Computed values

Within r²SCAN+D3(BJ), a sheet of InTe (indium monotelluride) (P63/mmc, #194) (2 layers) is found to have an energy of cleavage of 0.24 J/m².
A sheet of graphite (carbon) (P63/mmc, #194) (5 layers) was studied in rev-vdW-DF2 (remark: doubtful), where its energy of cleavage equals 0.39 J/m².
Within DFT (LDA), a sheet of SnO2 (tin dioxide) (P63mc, #186) (5 layers) is found to have an energy of cleavage of 0.32 J/m².
Within PBE+D3(BJ), a sheet of hexagonal gallium telluride (2 layers) is found to have an energy of cleavage of 0.31 J/m².
Within PBE+D3(BJ), a sheet of alpha-V2O5 (Pmmn) (2 layers) is found to have an energy of cleavage of 0.43 J/m².
A sheet of MoPI (P63mc, #186) (3 layers) was studied in PBE+D3(BJ), where its energy of cleavage equals 1.33 J/m².
A sheet of MoAsF (R3m, #160) (1 layer) was studied in PBE+D3(BJ), where its energy of cleavage equals 0.44 J/m².
Within rev-vdW-DF2, a sheet of PbO (lead(II) oxide) (Pmn21, #31) (2 layers) is found to have an energy of cleavage of 0.29 J/m².